First-principles data

* V_O in low-density a-InGaZnO$_{4}$ (5.53 g/cm³): DD-PBE0 (remark: a learned potential made the glass; not checked against measurements) standard deviation over samples of the long-range migration barrier from the deepest site (charge +2) 0.18 eV